When Mn₂Pd₅Ge (space group No. 55) is calculated with r2SCAN, the calculated E_gap is 0.0 eV.
When Ba₂YCoO₅ (space group No. 14) is calculated with HSE06, the calculated E_gap is 3.3 eV.
We ran HSE06 on Ti₂OsPtSb₂ (space group No. 122) and found that its calculated E_gap is 1.6 eV.
When C11H9F3RuS (space group P-1) is calculated with HSE06, the calculated E_gap is 5.2 eV.